Calculated properties

crystal  space group  case  functional  result
cubic CuRh2Hf  Fm-3m, cubic  -  optB86b-vdW  D(E) averaged from about 0.2 eV below to about 0.2 eV above EF 0.849 states/eV per atom; Fermi-surface average of vF 2.847 10⁵ m/s
HfCoP  P-62m  on the lattice of NbCoP  r2SCAN  D(E) averaged from about 0.2 eV below to about 0.2 eV above EF 0.558 states/eV per atom
cubic Pt7Hf  Fm-3m, cubic  -  HSE12+SOC  D(E) averaged from about 0.2 eV below to about 0.2 eV above EF 0.613 states/eV per atom
tetragonal Nb2ZrSi2  P4/mbm, tetragonal  -  rVV10  D(E) averaged from about 0.2 eV below to about 0.2 eV above EF 0.271 states/eV per atom